[r2SCAN] Ga3 Ni1 Pt12 (space group P4/mmm): Ni 3d PDOS at E_F (states/eV/Ni atom) = 2.06, Pt 5d PDOS at E_F (states/eV/Pt atom) = 0.89, Ga 4s PDOS at E_F (states/eV/Ga atom) = 0.098, Ga 4p PDOS at E_F (states/eV/Ga atom) = 0.11
[r2SCAN] TaNb2Mn9 (space group R-3m): Ta 5d PDOS at E_F (states/eV/Ta atom) = 1.05, Nb 4d PDOS at E_F (states/eV/Nb atom) = 0.63, Mn 3d PDOS at E_F (states/eV/Mn atom) = 0.64
[r2SCAN] Sc2AuSi (space group Amm2): Sc 3d PDOS at E_F (states/eV/Sc atom) = 0.44, Au 5d PDOS at E_F (states/eV/Au atom) = 0.044, Si 3p PDOS at E_F (states/eV/Si atom) = 0.081
[r2SCAN] Al4 Au1 Ni1 Y2 (space group Amm2): Y 4d PDOS at E_F (states/eV/Y atom) = 0.37, Ni 3d PDOS at E_F (states/eV/Ni atom) = 0.18, Au 5d PDOS at E_F (states/eV/Au atom) = 0.044, Al 3p PDOS at E_F (states/eV/Al atom) = 0.15
[r2SCAN] Ni2 Pt1 Zn1 (space group I-4m2): Ni 3d PDOS at E_F (states/eV/Ni atom) = 0.93, Pt 5d PDOS at E_F (states/eV/Pt atom) = 0.36, Zn 3d PDOS at E_F (states/eV/Zn atom) = 0.012
[r2SCAN] Pd4Cu3Sb2 (space group C2/m): Pd 4d PDOS at E_F (states/eV/Pd atom) = 0.31, Cu 3d PDOS at E_F (states/eV/Cu atom) = 0.13, Sb 5s PDOS at E_F (states/eV/Sb atom) = 0.098, Sb 5p PDOS at E_F (states/eV/Sb atom) = 0.54
[r2SCAN+rVV10] Cu1 K1 Sc1 Se3 (space group P2₁/m): Cu 3d PDOS at E_F (states/eV/Cu atom) = 0.67, Sc 3d PDOS at E_F (states/eV/Sc atom) = 0.15, Se 4p PDOS at E_F (states/eV/Se atom) = 0.59
[r2SCAN+rVV10] Y8BTe4S3 (space group R-3m): Y 4d PDOS at E_F (states/eV/Y atom) = 0.48, B 2p PDOS at E_F (states/eV/B atom) = 0.090, Te 5s PDOS at E_F (states/eV/Te atom) = 0.004, Te 5p PDOS at E_F (states/eV/Te atom) = 0.067, S 3p PDOS at E_F (states/eV/S atom) = 0.041
[r2SCAN+rVV10] Cu1 Mn1 Sr1 Te3 (space group Cmcm): Sr 4d PDOS at E_F (states/eV/Sr atom) = 0.13, Cu 3d PDOS at E_F (states/eV/Cu atom) = 0.27, Mn 3d PDOS at E_F (states/eV/Mn atom) = 0.24, Te 5s PDOS at E_F (states/eV/Te atom) = 0.010, Te 5p PDOS at E_F (states/eV/Te atom) = 0.61
[r2SCAN] Ba2PtZn3 (space group Fmmm): Ba 5d PDOS at E_F (states/eV/Ba atom) = 0.79, Pt 5d PDOS at E_F (states/eV/Pt atom) = 0.16, Zn 3d PDOS at E_F (states/eV/Zn atom) = 0.006
[r2SCAN] N1 P2 V5 (space group Pbam): V 3d PDOS at E_F (states/eV/V atom) = 0.71, P 3p PDOS at E_F (states/eV/P atom) = 0.040, N 2p PDOS at E_F (states/eV/N atom) = 0.083
[r2SCAN+rVV10] Ge2 La6 Sb1 Se3 (space group C2/m): La 5d PDOS at E_F (states/eV/La atom) = 0.32, La 4f PDOS at E_F (states/eV/La atom) = 0.043, Ge 4s PDOS at E_F (states/eV/Ge atom) = 0.001, Ge 4p PDOS at E_F (states/eV/Ge atom) = 0.11, Sb 5s PDOS at E_F (states/eV/Sb atom) = 0.001, Sb 5p PDOS at E_F (states/eV/Sb atom) = 0.064
[r2SCAN] MgZr6In (space group P4/mmm): Zr 4d PDOS at E_F (states/eV/Zr atom) = 1.06, In 5s PDOS at E_F (states/eV/In atom) = 0.012, In 5p PDOS at E_F (states/eV/In atom) = 0.15
[r2SCAN] Mg1 Pt1 Zn1 (space group Cmcm): Pt 5d PDOS at E_F (states/eV/Pt atom) = 0.17, Zn 3d PDOS at E_F (states/eV/Zn atom) = 0.010
[r2SCAN] As1 P1 Ti1 Zr1 (space group P6₃mc): Zr 4d PDOS at E_F (states/eV/Zr atom) = 0.44, Ti 3d PDOS at E_F (states/eV/Ti atom) = 0.70, As 4s PDOS at E_F (states/eV/As atom) = 0.005, As 4p PDOS at E_F (states/eV/As atom) = 0.042, P 3p PDOS at E_F (states/eV/P atom) = 0.029
[r2SCAN] Hf1 Ru2 Zn1 (space group P4/mmm): Hf 5d PDOS at E_F (states/eV/Hf atom) = 0.26, Ru 4d PDOS at E_F (states/eV/Ru atom) = 1.30, Zn 3d PDOS at E_F (states/eV/Zn atom) = 0.040
[r2SCAN] Ag1 Pd1 Zn4 (space group C2/m): Pd 4d PDOS at E_F (states/eV/Pd atom) = 0.15, Ag 4d PDOS at E_F (states/eV/Ag atom) = 0.033, Zn 3d PDOS at E_F (states/eV/Zn atom) = 0.005
[r2SCAN] TiTa3Ir4 (space group P4/mmm): Ti 3d PDOS at E_F (states/eV/Ti atom) = 0.95, Ta 5d PDOS at E_F (states/eV/Ta atom) = 0.83, Ir 5d PDOS at E_F (states/eV/Ir atom) = 0.33
[r2SCAN+rVV10] rocksalt PuAs: Pu 6d PDOS at E_F (states/eV/Pu atom) = 0.12, Pu 5f PDOS at E_F (states/eV/Pu atom) = 0.16, As 4s PDOS at E_F (states/eV/As atom) = 0.001, As 4p PDOS at E_F (states/eV/As atom) = 0.081
[r2SCAN] Ag1 Au6 Y2 (space group C2/m): Y 4d PDOS at E_F (states/eV/Y atom) = 0.85, Ag 4d PDOS at E_F (states/eV/Ag atom) = 0.056, Au 5d PDOS at E_F (states/eV/Au atom) = 0.058
[r2SCAN] Cu3 F12 K2 Mg1 (space group R-3m): Cu 3d PDOS at E_F (states/eV/Cu atom) = 0.91, F 2p PDOS at E_F (states/eV/F atom) = 0.13
[r2SCAN+rVV10] Bi1 Y1 Zr1 (space group P4/nmm): Y 4d PDOS at E_F (states/eV/Y atom) = 1.14, Zr 4d PDOS at E_F (states/eV/Zr atom) = 0.94, Bi 6s PDOS at E_F (states/eV/Bi atom) = 0.005, Bi 6p PDOS at E_F (states/eV/Bi atom) = 0.041
[r2SCAN] CeRh2B2C (space group I4/mmm): Ce 5d PDOS at E_F (states/eV/Ce atom) = 0.28, Ce 4f PDOS at E_F (states/eV/Ce atom) = 1.23, Rh 4d PDOS at E_F (states/eV/Rh atom) = 0.11, B 2p PDOS at E_F (states/eV/B atom) = 0.078, C 2p PDOS at E_F (states/eV/C atom) = 0.043
[r2SCAN] Ag6Zn12Al (space group R-3): Ag 4d PDOS at E_F (states/eV/Ag atom) = 0.029, Zn 3d PDOS at E_F (states/eV/Zn atom) = 0.004, Al 3p PDOS at E_F (states/eV/Al atom) = 0.17
[r2SCAN] In3 Pd2 Sr2 (space group C2/m): Sr 4d PDOS at E_F (states/eV/Sr atom) = 0.40, Pd 4d PDOS at E_F (states/eV/Pd atom) = 0.19, In 5s PDOS at E_F (states/eV/In atom) = 0.046, In 5p PDOS at E_F (states/eV/In atom) = 0.52
[r2SCAN] Fe2 Ge4 Zr3 (space group C2/m): Zr 4d PDOS at E_F (states/eV/Zr atom) = 0.46, Fe 3d PDOS at E_F (states/eV/Fe atom) = 0.68, Ge 4s PDOS at E_F (states/eV/Ge atom) = 0.014, Ge 4p PDOS at E_F (states/eV/Ge atom) = 0.093
[r2SCAN] Al1 La2 Si3 (space group Imm2): La 5d PDOS at E_F (states/eV/La atom) = 0.40, La 4f PDOS at E_F (states/eV/La atom) = 0.11, Al 3p PDOS at E_F (states/eV/Al atom) = 0.15, Si 3p PDOS at E_F (states/eV/Si atom) = 0.16
[r2SCAN] Hf1 Rh4 Zn3 (space group R-3m): Hf 5d PDOS at E_F (states/eV/Hf atom) = 0.24, Rh 4d PDOS at E_F (states/eV/Rh atom) = 0.51, Zn 3d PDOS at E_F (states/eV/Zn atom) = 0.014
[r2SCAN] Co4 Mn1 Ti3 (space group R-3m): Ti 3d PDOS at E_F (states/eV/Ti atom) = 0.53, Mn 3d PDOS at E_F (states/eV/Mn atom) = 0.23, Co 3d PDOS at E_F (states/eV/Co atom) = 0.13
[r2SCAN] Ni2 Sc5 (space group Ibam): Sc 3d PDOS at E_F (states/eV/Sc atom) = 0.86, Ni 3d PDOS at E_F (states/eV/Ni atom) = 0.31
[r2SCAN+rVV10] Cu1 Mn2 Te4 (space group Fd-3m): Cu 3d PDOS at E_F (states/eV/Cu atom) = 0.18, Mn 3d PDOS at E_F (states/eV/Mn atom) = 0.22, Te 5s PDOS at E_F (states/eV/Te atom) = 0.013, Te 5p PDOS at E_F (states/eV/Te atom) = 0.49
[r2SCAN+rVV10] Ba2 Sb2 Sr1 (space group P4/mbm): Ba 5d PDOS at E_F (states/eV/Ba atom) = 0.038, Sr 4d PDOS at E_F (states/eV/Sr atom) = 0.085, Sb 5s PDOS at E_F (states/eV/Sb atom) = 0.001, Sb 5p PDOS at E_F (states/eV/Sb atom) = 0.091